Within RPBE, TiN (space group Fm-3m) (in biaxial tension in (100), equal strains in the plane, free along its normal) (remark: not checked against measurements; in r2SCAN an instability sets in before the peak) is found to have an ideal biaxial strength (first peak of the true stress) of 34.3 GPa and an engineering biaxial strain at the peak stress of 16 %.
Within r2SCAN, Si (space group Fd-3m) (in biaxial tension in (110), equal strains in the plane, free along its normal) (remark: not checked against measurements) is found to have an ideal biaxial strength (first peak of the true stress) of 18.7 GPa, an engineering biaxial strain at the peak stress of 18 % and a ratio of the ideal strength to the biaxial modulus of 0.084.